Simulation summary

SrCa11 (P4/mmm) was studied in mBEEF, where its density of states within about 0.4 eV of the Fermi level equals 0.973 states/eV per atom. Ni2AuCu (P4mm, no. 99) was studied in PBEsol+DMFT, where its largest lasting moment of a d shell in the paramagnet equals 0.341 μB, its largest instantaneous moment of a d shell equals 1.020 μB and its mass enhancement of the quasiparticles equals 2.328. Within PET-OMat-S (machine-learned potential), Nb4CoRu3Al2 (C2, no. 5) (remark: doubtful: the cell and its end members may not have kept one structure) is found to have an energy of mixing from Nb2Co2Al and Nb2Ru2Al in the Immm structure of 7.310 meV/atom. AlGa3S6 (Cm) was studied in PBEsol, where its shear modulus (Hill average) equals 18.28 GPa, its Young's modulus (Hill average) equals 45.65 GPa, its highest zone-centre vibration of the computed cell equals 497.3 cm⁻¹, its energy of mixing from Ga2S3 and Al2S3 in the I41md structure equals 1.507 meV/atom, its Poisson's ratio (Hill average) equals 0.249 and its longitudinal speed of sound in a polycrystal equals 4.304 km/s. Within LDA, Cu3SbTe4 (Pmn21) is found to have a density of states within about 0.4 eV of the Fermi level of 0.443 states/eV per atom. Within r2SCAN, Ga on the Mg site (Ga_Mg) in chalcopyrite MgGeAs2 (1 in 8) is found to have a lattice constant a of 5.950 Å, a lattice constant c of 11.12 Å, a mean distance from the doped site to its 4 nearest neighbours of 2.505 Å and a change in volume per atom of -0.195 %. Within HSE06, the neutral P self-interstitial (P_i) in La5PSe4 (I4/mmm, no. 139) (30-atom cell, from the pure elements) (remark: doubtful: it includes the strain energy of another functional's geometry) is found to have a defect formation energy of 1.03 eV. Within PBEsol, a neutral Nb vacancy (site 1 of 2) in Ta2Nb4C3N3 (P-3m1) (48-atom cell, from the pure elements) (remark: doubtful) is found to have a defect formation energy of 2.97 eV. Within PBEsol, Zn on the Ti site (Zn_Ti) in Ti2Ag (I4/mmm, no. 139) (1 in 18) is found to have a substitution energy of 0.09 eV. Within HSE06, Sr8SiGe3O16 (P1, no. 1) is found to have a calculated band gap of 5.62 eV. Within PBEsol, ZrTaNb (Cm) is found to have a volume of 18.9 Å³ per atom. Pd on the Au site (Pd_Au) in Ba4SrAu (P21/m, no. 11) (1 in 4) was studied in MS-B86bl (remark: doubtful: it includes the strain energy of another functional's geometry), where its substitution energy equals 0.42 eV. Within PBEsol, Co2Ni2Ru3 (Cm, no. 8) is found to have a net moment of 0.28 μB per atom. Within r2SCAN, Rb2MgZn2Se4 (C2/m, no. 12) (remark: doubtful) is found to have a hole mass (harmonic mean over directions) of 1.227 m_e. The (101) facet of Ti5CuAl4 (P4/mmm, no. 123) (8.3 Å film) was studied in PBEsol, where its work function equals 3.84 eV. Within rSCAN, W on the Sc site (W_Sc) in Sc4C3 (I-43d, no. 220) (1 in 16) is found to have a calculated widest gap near the Fermi level of 0.261 eV and a calculated gap between filled and empty levels of 0.000 eV. Within PBEsol, the (111) facet of CdO (Pm-3n, no. 223) (3.6 Å film) is found to have a surface energy of 0.52 J/m². In experiments on CdO (Fm-3m), the mean surface energy is 0.5 J/m² (rough surface enthalpy from heat of dissolution of powder, heat of solution calorimetry). The (11-20) facet of BaPdCuGa (R3m, no. 160) (8.7 Å film) was studied in HSE06 (remark: doubtful: it includes the strain energy of another functional's geometry), where its surface energy equals 0.79 J/m². Within HSE06, the (100) surface of CaRuRhC2 (I-4m2) (14.8 Å film) is found to have a density of states within about 0.2 eV of the Fermi level of 0.229 states/eV per atom. PtPdCu2 (Fm-3m, no. 225) was studied in PBEsol, where its energy of formation equals -0.10 eV per atom. Rh3NiZn4 (P4/mmm) was studied in HISS, where its bulk modulus equals 184 GPa. Within PBEsol, Fr2Cs2CuBr3 (Cmmm, no. 65) is found to have a density of 4.418 g/cm³, a mean distance to the nearest neighbour of 3.615 Å, a lattice constant a of 10.26 Å, a lattice constant b of 14.56 Å, a lattice constant c of 5.108 Å and a mean distance from Fr to its 6 nearest neighbours of 3.627 Å. Ti on the Sr site (Ti_Sr) in tetragonal perovskite SrHfO3 (1 in 8) was studied in HSE06, where its calculated widest gap near the Fermi level equals 2.656 eV, its calculated gap between filled and empty levels equals 2.598 eV, its net spin moment of the cell equals 2 μB and its largest spin moment on one atom equals 1.670 μB. Experimentally, undoped SrHfO3 (cubic perovskite, Pm-3m) has a band gap of 6.1 eV. Within PBEsol, the (100) surface of K2PdS2 (Pbam) (6.8 Å film) is found to have a surface energy of 0.22 J/m².